Simulation summary

HSE06 + spin-orbit coupling run on Cu₂CdO₄ (I4₁/a), CB electrons finished: S (900 K, doping 1e+18 cm⁻³) = -703 μV K⁻¹, S (900 K, doping 1e+19 cm⁻³) = -505 μV K⁻¹, S (900 K, doping 1e+20 cm⁻³) = -308 μV K⁻¹, S (900 K, doping 1e+21 cm⁻³) = -127 μV K⁻¹
HSE06 + spin-orbit coupling run on Cs₂UO₄ (I4/mmm), valence-band holes finished: S (900 K, doping 1e+18 cm⁻³) = 732 μV K⁻¹, S (900 K, doping 1e+19 cm⁻³) = 534 μV K⁻¹, S (900 K, doping 1e+20 cm⁻³) = 339 μV K⁻¹, S (900 K, doping 1e+21 cm⁻³) = 159 μV K⁻¹
HSE06 + spin-orbit coupling run on RbLiCrO₄ (P31c), CB electrons (remark: The electrons are so heavy that they may hop rather than move in bands, which the calculation assumes) finished: S (900 K, doping 1e+18 cm⁻³) = -870 μV K⁻¹, S (900 K, doping 1e+19 cm⁻³) = -672 μV K⁻¹, S (900 K, doping 1e+20 cm⁻³) = -473 μV K⁻¹, S (900 K, doping 1e+21 cm⁻³) = -274 μV K⁻¹
HSE06 + spin-orbit coupling run on beta-TeO2 (Pbca), holes finished: S (900 K, doping 1e+18 cm⁻³) = 752 μV K⁻¹, S (900 K, doping 1e+19 cm⁻³) = 554 μV K⁻¹, S (900 K, doping 1e+20 cm⁻³) = 359 μV K⁻¹, S (900 K, doping 1e+21 cm⁻³) = 183 μV K⁻¹
r2SCAN + spin-orbit coupling run on Ba₃In₂O₅Se (P4/mmm), valence-band holes (remark: The undoped crystal's own electrons and holes change the coefficient by 10 μV/K or more up to 10¹⁹ per cm³ at 900 K, and the second set's often at heavier doping and lower temperature too. Those values hang on the gap, and on giving electrons and holes the same relaxation time. r2SCAN usually makes a gap too narrow. HSE06 gives these bands a gap of 1.31 eV) finished: S (900 K, doping 1e+18 cm⁻³) = 79 μV K⁻¹, S (900 K, doping 1e+19 cm⁻³) = 485 μV K⁻¹, S (900 K, doping 1e+20 cm⁻³) = 306 μV K⁻¹, S (900 K, doping 1e+21 cm⁻³) = 145 μV K⁻¹
HSE06 + spin-orbit coupling run on Al2SeS2 (I41md), holes finished: S (900 K, doping 1e+18 cm⁻³) = 805 μV K⁻¹, S (900 K, doping 1e+19 cm⁻³) = 607 μV K⁻¹, S (900 K, doping 1e+20 cm⁻³) = 409 μV K⁻¹, S (900 K, doping 1e+21 cm⁻³) = 212 μV K⁻¹
HSE06 + spin-orbit coupling run on KMgPO4·H2O (Pmn21), electrons finished: S (900 K, doping 1e+18 cm⁻³) = -541 μV K⁻¹, S (900 K, doping 1e+19 cm⁻³) = -344 μV K⁻¹, S (900 K, doping 1e+20 cm⁻³) = -161 μV K⁻¹
HSE06 + spin-orbit coupling run on skutterudite RhSb₃, valence-band holes finished: S (900 K, doping 1e+18 cm⁻³) = 67 μV K⁻¹, S (900 K, doping 1e+19 cm⁻³) = 96 μV K⁻¹
r2SCAN + spin-orbit coupling run on Mg₃WO₆ (R3̄), CB electrons (remark: The electrons are so heavy that they may hop rather than move in bands, which the calculation assumes) finished: S (900 K, doping 1e+18 cm⁻³) = -846 μV K⁻¹, S (900 K, doping 1e+19 cm⁻³) = -648 μV K⁻¹, S (900 K, doping 1e+20 cm⁻³) = -449 μV K⁻¹, S (900 K, doping 1e+21 cm⁻³) = -250 μV K⁻¹
r2SCAN + spin-orbit coupling run on BaCO3 (R3m), holes finished: S (900 K, doping 1e+18 cm⁻³) = 793 μV K⁻¹, S (900 K, doping 1e+19 cm⁻³) = 594 μV K⁻¹, S (900 K, doping 1e+20 cm⁻³) = 397 μV K⁻¹, S (900 K, doping 1e+21 cm⁻³) = 205 μV K⁻¹
r2SCAN + spin-orbit coupling run on La₂Si₂O₇ (C2/m), valence-band holes finished: S (900 K, doping 1e+18 cm⁻³) = 845 μV K⁻¹, S (900 K, doping 1e+19 cm⁻³) = 647 μV K⁻¹, S (900 K, doping 1e+20 cm⁻³) = 449 μV K⁻¹, S (900 K, doping 1e+21 cm⁻³) = 254 μV K⁻¹
HSE06 + spin-orbit coupling run on BaBOF₃ (P2₁/c), CB electrons finished: S (900 K, doping 1e+18 cm⁻³) = -575 μV K⁻¹, S (900 K, doping 1e+19 cm⁻³) = -379 μV K⁻¹, S (900 K, doping 1e+20 cm⁻³) = -200 μV K⁻¹, S (900 K, doping 1e+21 cm⁻³) = -103 μV K⁻¹
HSE06 + spin-orbit coupling run on Sn(SO₃)₂ (P2₁/c), CB electrons finished: S (900 K, doping 1e+18 cm⁻³) = -685 μV K⁻¹, S (900 K, doping 1e+19 cm⁻³) = -487 μV K⁻¹, S (900 K, doping 1e+20 cm⁻³) = -291 μV K⁻¹, S (900 K, doping 1e+21 cm⁻³) = -116 μV K⁻¹
r2SCAN + spin-orbit coupling run on Ag₂HgGeTe₂Se₂ (C2), valence-band holes (remark: The undoped crystal's own electrons and holes change the coefficient by 10 μV/K or more up to 10¹⁸ per cm³ at 300 K, up to 10¹⁹ at 600 K and up to 10²⁰ at 900 K, and the second set's often at heavier doping and lower temperature too. Those values, of which some even have their sign reversed, hang on the gap, and on giving electrons and holes the same relaxation time. r2SCAN usually makes a gap too narrow. HSE06 gives these bands a gap of 0.46 eV) finished: S (900 K, doping 1e+18 cm⁻³) = -111 μV K⁻¹, S (900 K, doping 1e+19 cm⁻³) = -23 μV K⁻¹, S (900 K, doping 1e+20 cm⁻³) = 254 μV K⁻¹, S (900 K, doping 1e+21 cm⁻³) = 137 μV K⁻¹
HSE06 + spin-orbit coupling run on Ba₃SrSi₈O₈N₈ (P1), valence-band holes finished: S (900 K, doping 1e+18 cm⁻³) = 736 μV K⁻¹, S (900 K, doping 1e+19 cm⁻³) = 538 μV K⁻¹, S (900 K, doping 1e+20 cm⁻³) = 342 μV K⁻¹, S (900 K, doping 1e+21 cm⁻³) = 163 μV K⁻¹
HSE06 + spin-orbit coupling run on chalcopyrite CdGeP₂, CB electrons finished: S (900 K, doping 1e+18 cm⁻³) = -513 μV K⁻¹, S (900 K, doping 1e+19 cm⁻³) = -339 μV K⁻¹, S (900 K, doping 1e+20 cm⁻³) = -233 μV K⁻¹, S (900 K, doping 1e+21 cm⁻³) = -125 μV K⁻¹